Calculated properties

| formula | space group | system | functional | calculated smallest valence-to-conduction band gap at the same k-point [eV] |
|---|---|---|---|---|
| InGaAl2N4 | #82 | at 2.5 GPa | DFT (PBE) | 2.184 |